{"compound": "Cs4Sc3InP8S28", "space_group": "C2", "method": "HSEsol", "magnetic moment [μB per atom]": 0.00}
{"compound": "Mg3WO6", "space_group": "R3, rhombohedral", "method": "DFT-HSE06", "calculated band gap [eV]": 4.85}
{"compound": "Mg2AgAl", "space_group": "Cmcm", "method": "DFT-r2SCAN", "E_form [eV atom⁻¹]": -0.12}
{"compound": "KSnO(AsO4)", "space_group": "Pna21, orthorhombic", "method": "DFT-HSE06", "calculated minimum direct band gap [eV]": 4.31, "ρ [g/cc]": 4.16, "energy relative to the most stable decomposition products [meV/atom]": -17}
{"compound": "HfWO4", "space_group": "P2/c, monoclinic", "method": "r²SCAN+rVV10", "mean atomic volume [Å³/atom]": 11.7}
{"compound": "TiW3B4", "space_group": "Pmm2", "system": "slab: large", "method": "DFT-r2SCAN", "remark": "−1.55 eV on another face", "oxygen adsorption energy calculated with the r²SCAN functional [eV]": -0.663}
{"compound": "Sc2SnTe4", "space_group": "C2/m, monoclinic", "method": "r²SCAN+rVV10", "ρ [g/cc]": 5.37, "energy relative to the most stable decomposition products [meV/atom]": 44, "E_coh per atom [eV atom⁻¹]": 4.20}
{"compound": "Sc4C2S", "space_group": "Cmcm, orthorhombic", "method": "r²SCAN+rVV10", "bulk modulus [GPa]": 123}